Calculated properties

According to HSE06 on r2SCAN geometries, a Zn atom (bonded to 4 O; 3.28 Å from the defect) at an O vacancy (charge 0; the missing O was bonded to 1 Ga and 3 Zn; nearest metals Zn at 1.6 Å, Ga at 1.6 Å, Zn at 1.8 Å, Ga at 3.0 Å and Zn at 3.0 Å) in non-crystalline Ga-Zn oxide of metal composition Ga:Zn = 1:1 (remark: such values missed their lab check; a learned potential made the glass) has a ⁶⁷Zn C_Q of -19.2 MHz.

At the r2SCAN level, a Zn atom (bonded to 4 O at 1.87 to 2.10 Å) in amorphous In-Ga-Zn oxide (In:Ga:Zn = 1:3:2) (defect-free, quenched sample 6) (remark: such values missed their lab check; a learned potential made the glass) shows a ⁶⁷Zn C_Q of -26.2 MHz and a ηQ of 0.29.

At the LAK on r2SCAN geometries level, a Zn atom (neighbours O at 1.87, 1.87 and 1.93 Å; nearest metal In at 3.04 Å; 2.4 Å from the defect) at an O vacancy (charge +2; the missing O was bonded to 2 In and 2 Zn; nearest metals Zn at 2.4 Å, In at 2.5 Å, Zn at 2.7 Å, In at 2.8 Å and Zn at 2.9 Å) in non-crystalline In-Zn oxide of metal composition In:Zn = 1:1 (remark: such values missed their lab check; a learned potential made the glass) shows a ⁶⁷Zn C_Q of 56.0 MHz and a ηQ of 0.21.

At the r2SCAN level, a Zn atom (bonded to 3 O at 1.89 to 1.93 Å) in non-crystalline In-Zn oxide of metal composition In:Zn = 1:5 (quenched structure 6, no defects) (remark: such values missed their lab check; a learned potential made the glass) shows a ⁶⁷Zn C_Q of 50.9 MHz and a ηQ of 0.17.

At the r2SCAN level, a Zn atom (bonded to 4 O; 3.72 Å from the defect) at interstitial H (charge -1; as a hydroxyl; nearest metals Ga at 2.4 Å, Ga at 2.4 Å, Ga at 2.6 Å, Ga at 2.9 Å and Ga at 3.0 Å) in non-crystalline Ga-Zn oxide of metal composition Ga:Zn = 2:1 (remark: such values missed their lab check; a learned potential made the glass; metals trap two of the electrons; includes a lasting rearrangement of the glass) shows a ⁶⁷Zn C_Q of 33.7 MHz and a ηQ of 0.39.

At the r2SCAN level, a Zn atom (bonded to 4 O; 3.00 Å from the defect) at an O vacancy (charge +2; the missing O was bonded to 4 Zn; nearest metals Zn at 2.1 Å, Zn at 2.4 Å, Zn at 2.6 Å, Zn at 3.0 Å and Ga at 3.2 Å) in non-crystalline Ga-Zn oxide of metal composition Ga:Zn = 1:5 (remark: such values missed their lab check; a learned potential made the glass; includes a lasting rearrangement of the glass; the sign means little, as η is near 1) shows a ⁶⁷Zn C_Q of 23.5 MHz and a ηQ of 0.99.

At the LAK on r2SCAN geometries level, a Zn atom (bonded to 4 O; 2.61 Å from the defect) at an O vacancy (charge +2; the missing O was bonded to 1 In and 2 Zn; nearest metals Zn at 1.9 Å, Zn at 2.2 Å, Zn at 2.6 Å, In at 3.0 Å and In at 3.4 Å) in amorphous InGaZnO_x (In/Ga/Zn molar ratio 1/1/4) (remark: such values missed their lab check; a learned potential made the glass) shows a ⁶⁷Zn C_Q of -13.7 MHz.

At the HSE06 on r2SCAN geometries level, a Zn atom (bonded to 4 O; 3.44 Å from the defect) at an O vacancy holding one H (charge +1; as H on metal; the missing O was bonded to 1 Ga and 3 Zn; nearest metals Ga at 1.7 Å, Zn at 2.0 Å, Zn at 2.1 Å, Zn at 2.6 Å and Zn at 3.4 Å) in amorphous InGaZnO_x (In/Ga/Zn molar ratio 1/3/6) (remark: such values missed their lab check; a learned potential made the glass) shows a ⁶⁷Zn C_Q of 18.0 MHz.

At the HSE06 on r2SCAN geometries level, a Zn atom (bonded to 4 O; 3.60 Å from the defect) at an O vacancy with two H 4.1 and 4.2 Å away (charge 0; as two H on metals; the missing O was bonded to 4 In; the metals nearest to the vacant site are In at 2.3 Å, In at 2.6 Å, In at 2.6 Å, In at 2.8 Å and Zn at 3.0 Å) in non-crystalline In-Zn oxide of metal composition In:Zn = 1:2 (remark: such values missed their lab check; a learned potential made the glass) shows a ⁶⁷Zn C_Q of 33.8 MHz.

According to r2SCAN, a Zn atom (neighbours O at 2.03, 2.04, 2.18 and 2.44 Å; H at 1.63 Å; nearest metal Zn at 3.00 Å; 1.63 Å from the defect) at two interstitial H from a split H2 (charge 0; as one H on metal and a hydroxyl; the metals nearest to either H are Zn at 1.6 Å, Zn at 2.3 Å, Zn at 2.4 Å, Zn at 2.4 Å and Zn at 2.6 Å) in non-crystalline In-Zn oxide of metal composition In:Zn = 1:3 (remark: such values missed their lab check; a learned potential made the glass) has a ⁶⁷Zn C_Q of -26.2 MHz and a ηQ of 0.86.

At the r2SCAN level, a Zn atom (bonded to 4 O at 1.93 to 2.06 Å) in non-crystalline Ga-Zn oxide of metal composition Ga:Zn = 1:2 (quenched structure 4, no defects) (remark: such values missed their lab check; a learned potential made the glass; the sign means little, as η is near 1) shows a ⁶⁷Zn C_Q of -17.3 MHz and a ηQ of 0.97.

At the r2SCAN level, a Zn atom (bonded to 4 O; 3.82 Å from the defect) at interstitial H (charge -1; as H on metal; nearest metals Zn at 1.7 Å, In at 1.9 Å, Zn at 2.2 Å, Zn at 3.3 Å and In at 3.5 Å) in amorphous InGaZnO_x (In/Ga/Zn molar ratio 5/1/6) (remark: such values missed their lab check; a learned potential made the glass; usually not the lowest form at this charge) shows a ⁶⁷Zn C_Q of 21.3 MHz and a ηQ of 0.24.

At the HSE06 on r2SCAN geometries level, a Zn atom (bonded to 4 O; 2.87 Å from the defect) at interstitial H (charge -1; as a hydroxyl; nearest metals Zn at 2.4 Å, In at 2.5 Å, Zn at 2.8 Å, Zn at 2.8 Å and Zn at 2.9 Å) in amorphous In-Zn oxide (In:Zn = 2:1) (remark: such values missed their lab check; a learned potential made the glass; it may ionize in a larger cell; metals trap two of the electrons, and in HSE06 such forms are almost never as stable as charge +1; includes a lasting rearrangement of the glass) shows a ⁶⁷Zn C_Q of 11.5 MHz.

At the r2SCAN level, a Zn atom (bonded to 4 O; to 5 O without the defect; 2.37 Å from the defect) at an O vacancy (charge 0; the missing O was bonded to 2 In, 1 Ga and 1 Zn; nearest metals In at 1.9 Å, Ga at 2.2 Å, Zn at 2.4 Å, In at 2.8 Å and Ga at 3.5 Å) in amorphous InGaZnO_x (In/Ga/Zn molar ratio 2/3/1) (remark: such values missed their lab check; a learned potential made the glass) shows a ⁶⁷Zn C_Q of 32.0 MHz and a ηQ of 0.52.

At the r2SCAN level, a Zn atom (bonded to 4 O; 3.63 Å from the defect) at an O vacancy holding two H (charge +2; as one H on metal and a hydroxyl; the missing O was bonded to 4 In; nearest metals In at 2.2 Å, In at 2.2 Å, In at 2.5 Å, Zn at 3.0 Å and In at 3.1 Å) in amorphous In-Ga-Zn oxide (In:Ga:Zn = 2:1:3) (remark: such values missed their lab check; a learned potential made the glass; includes a lasting rearrangement of the glass) shows a ⁶⁷Zn C_Q of 15.8 MHz and a ηQ of 0.64.

At the r2SCAN level, a Zn atom (bonded to 4 O; 3.59 Å from the defect) at an O vacancy with one H 4.4 Å away (charge -1; as H on metal; the missing O was bonded to 3 In; the metals nearest to the vacant site are In at 1.5 Å, In at 2.2 Å, Ga at 2.5 Å, In at 2.7 Å and In at 3.5 Å) in amorphous In-Ga-Zn oxide (In:Ga:Zn = 3:1:2) (remark: such values missed their lab check; a learned potential made the glass; it may ionize in a larger cell; metals trap two of the electrons, and in HSE06 such forms are almost never as stable as charge +1; includes a lasting rearrangement of the glass) shows a ⁶⁷Zn C_Q of 15.0 MHz and a ηQ of 0.62.